Simulation summary

NbInS₂ (niobium indium sulfide) (P-6m2, No. 187)
functional: HSE12s
N(E) within ~0.2 eV of EF: 0.292 states/eV per atom
mean Fermi velocity ⟨vF⟩: 4.870 10⁵ m/s

FeSi₂ (iron silicide) (P4/mmm, No. 123), (110)-oriented surface, 5.7 Å slab
functional: r²SCAN
N(E) within ~0.2 eV of EF: 0.728 states/eV per atom

WSTe, neutral S vacancy in a sheet, 36-atom cell
functional: MS0
valence band maximum below the vacuum level: 5.06 eV

Ca4Sn2N (I41/amd), P substituting for N, 1 in 4
functional: PBEsol
substitutional energy: 0.93 eV

Mg₂Sc₃Cu intermetallic (P4/mmm, No. 123), Ag on the Mg site (Ag_Mg), 1/8 substitution
functional: r²SCAN
unit-cell edge length a: 3.285 angstrom
c-axis lattice parameter: 11.64 angstrom
average distance from the dopant site to its 12 nearest neighbors: 3.152 angstrom
ΔV/V (per-atom volumes): -2.120 %

Y₂Pd₆In intermetallic (P-3m1, No. 164)
functional: PBEsol
average volume per atom: 18.3 Å^3/atom

Hf₄GaC₂Te (Amm2, No. 38)
functional: MACE-MPA-0 (machine-learned potential)
average volume per atom: 16.9 Å^3/atom

Ta₃W₂Ru intermetallic (P4/mmm, No. 123), (110)-oriented surface, 4.5 Å slab
functional: r2SCAN+SOC
remark: doubtful
N(E) within ~0.2 eV of EF: 1.102 states/eV per atom

Y₅Ir₂ intermetallic, film, in (001) orientation,, thickness ~7 Å, Ru replacing the outermost Ir atoms
functional: HSE12+SOC
work function: 3.12 eV

Sc3Pt3CuGe2 (P-62m), (10-10) surface, 11.4 Å film
functional: r2SCAN+SOC
remark: doubtful: it includes the strain energy of another functional's geometry
E_surf: 1.82 J/m²

Ta₂WAl intermetallic (P4/mmm, No. 123), Ge on the Al site (Ge_Al), 1/8 substitution
functional: rev-vdW-DF2
remark: doubtful: it includes the strain energy of another functional's geometry
substitutional energy: 0.15 eV

Cu₃VS₂Te₂ (Cmm2, No. 35), Ag on the Cu site (Ag_Cu) (site 2 of 2), 1/12 substitution
functional: TM
remark: doubtful: it includes the strain energy of another functional's geometry
substitutional energy: 0.45 eV

Sr₂CaAu intermetallic (Cmcm, No. 63), Na on the Ca site (Na_Ca), 1/6 substitution
functional: HSE06
N(E) within ~0.4 eV of EF: 0.710 states/eV per atom

In₄Ga₂PAs₅ (Pmm2, No. 25), Sb on the As site (Sb_As) (site 3 of 5), 1/10 substitution
functional: HSE06
theoretical width of the largest electronic gap close to EF: 0.554 eV
theoretical energy separation between the highest filled and lowest empty states: 0.554 eV

TiPd4 (I4/m), (001) surface, 5.8 Å film
functional: r²SCAN
mean distance to the closest neighbouring atom: 2.661 angstrom
z_max − z_min of the slab's atomic positions: 3.834 angstrom
shortest interatomic contact: 2.577 angstrom

Ra₄TeSH₄ (Cmmm, No. 65)
functional: HSE06
average volume per atom: 27.3 Å^3/atom